| formula | space group | case | functional | remark | result |
|---|---|---|---|---|---|
| CsRbAuI | F-43m | - | GGA-PBEsol | - | hole mass (harmonic mean over directions) 0.886 m_e; shear modulus (Hill average) 7.02 GPa; Young's modulus (Hill average) 18.02 GPa; elastic constant C11 25.04 GPa; elastic constant C12 8.24 GPa |
| PtIn2 | Fm-3m | - | SevenNet-l3i5 (machine-learned potential) | - | lowest optical phonon at the zone centre (negative if imaginary) 114.1 cm⁻¹ |
| Sr3Al2As4 | C2/c | at 0.5 GPa | r²SCAN | without LO-TO splitting | highest zone-center phonon 350 cm-1 |
| YTaN2O | Pmc21 | - | MACE-MPA-0 (machine-learned potential) | - | formation energy -2.00 eV/atom |